Simulation summary

Q: What does r²SCAN give for the (001) surface of CaCuO2 (P4/mmm) (ending in half a plane of CuO2 over Ca)?
A: The mean in-plane tensile surface stress is -0.1 N/m.

Q: What does r²SCAN give for a (010) slab of Mg8AgZn2 (#12) (Mg8AgZn2-terminated, with Mg8AgZn2 beneath)?
A: The mean in-plane tensile surface stress is 0.9 N/m.

Task: estimate the r²SCAN result for a (10-1) slab of Bi2NiCoO6 (#14) (terminated by 2 O, with O beneath).
Answer: mean in-plane tensile surface stress -0.1 N/m

Q: What does r2SCAN+U+rVV10 give for the (110) surface of Mn(SO4)2 (C2/m) (ending in O over O and S)?
A: The mean in-plane tensile surface stress is 0.0 N/m.

Q: What does r²SCAN give for a (01-12) slab of V3C2 (#167) (V-terminated, with C beneath)?
A: The mean in-plane tensile surface stress is 3.4 N/m.

Q: What does r²SCAN give for a (021) slab of ZrAu3 (#59) (ZrAu3-terminated, with ZrAu3 beneath)?
A: The mean in-plane tensile surface stress is 1.7 N/m.

Task: estimate the r²SCAN result for a (010) slab of MgGa2S4 (#15) (MgS2-terminated, with Ga2S2 beneath).
Answer: mean in-plane tensile surface stress -0.1 N/m

Q: What does r²SCAN give for a (011) slab of Fe3Ni2 (#71) (Ni-terminated, with Fe beneath)?
A: The mean in-plane tensile surface stress is 2.5 N/m.